| crystal | space group | theory | result |
|---|---|---|---|
| TiVO4 | R-3m | GGA-PBEsol | density of states within about 0.2 eV of the Fermi level 0.525 states/eV per atom; spin polarisation near the Fermi level 100 %; largest spin moment on one atom 1.035 μB |
| ordered Nb0.5Ta0.5Si | Pmmm | DFT-LDA | density of states within about 0.2 eV of the Fermi level 0.472 states/eV per atom; mean Fermi velocity 7.331 10⁵ m/s |